Computed values

Ba4ZnAl [P4/mmm], neutral Al-on-Zn antisite, 24-atom cell, from the pure elements by TM (remark: doubtful: it includes the strain energy of another functional's geometry) → E_f -0.07 eV
B19′ TiPd, (010) surface, 9.0 Å film by GGA-PBEsol → calculated E_g 0.00 eV
MgCuIn4 [I4/mcm], neutral Cu-on-In antisite, 24-atom cell, from the pure elements by r²SCAN → E_f 0.65 eV
D019 Mn3Ge, platinum substitutional on germanium, 1 in 6 by r²SCAN → substitution energy E_sub -0.15 eV
Cs2AgNbS4 [P-1, No. 2], cadmium substitutional on silver, 1 in 4 by GGA-PBEsol (remark: doubtful: it relaxed to a cell whose proportions differ from the given one's by over 8%) → cell spin magnetic moment 1 μB, largest single-site spin moment (m_max) 0.277 μB
CrCo4Ga3 [P4/mmm], Sn substituting for Ga (14-fold site), 8.33% Sn by PBEsol+DMFT → long-time d-shell moment in the paramagnet (maximum over sites) 2.074 μB, highest instantaneous on-site magnetic moment of the d electrons 2.766 μB
dipotassium peroxide (KO) [Cmce, No. 64], (110) surface, 9.6 Å film by SCAN+rVV10 (remark: doubtful: it includes the strain energy of another functional's geometry) → E_surf 0.48 J/m^2
ordered Zn0.25Cd0.75GeN2 [P1, No. 1] by GGA-PBEsol (remark: doubtful) → harmonic average of the effective mass of holes over crystal directions 0.408 m₀
ordered AlP0.5As0.5 [Pca21, No. 29], (100) surface, 6.8 Å film by SCAN (remark: doubtful: it includes the strain energy of another functional's geometry) → E_surf 0.44 J/m^2
HfTa3C4 [Cmmm, No. 65], neutral hafnium vacancy defect, 32-atom cell by r²SCAN → density of states N(E) averaged over approximately E_F ± 0.4 eV 0.235 states/eV per atom
ScRh4Ga3 [R-3m, No. 166], neutral scandium vacancy defect, 32-atom cell, from the pure elements by r2SCAN+SOC (remark: doubtful: it includes the strain energy of another functional's geometry) → E_f 2.79 eV
Ir3Cu2 [R-3m, No. 166], (10-11) surface, 9.2 Å film by GGA-PBEsol → E_surf 2.77 J/m^2
Cd5ZnS5Te [P3m1, No. 156], neutral cadmium vacancy defect (site 5 of 5), 36-atom cell by HSE → calculated energy gap between occupied and unoccupied states 0.000 eV
ordered CaAuMg0.5Zn1.5Ga [C2, No. 5] by r2SCAN+SOC → calculated E_g 0.00 eV
Co2InSn2Pb [Cmmm, No. 65] by vdW-DF-cx (remark: doubtful: it includes the strain energy of another functional's geometry) → E_mix (ref. CoInSn and CoSnPb, both P4/mbm) 1.189 meV atom⁻¹
TaMoN [P4/nmm, No. 129], silver substitutional on molybdenum, 25% Ag by vdW-DF3-opt2 → density of states N(E) averaged over approximately E_F ± 0.4 eV 0.435 states/eV per atom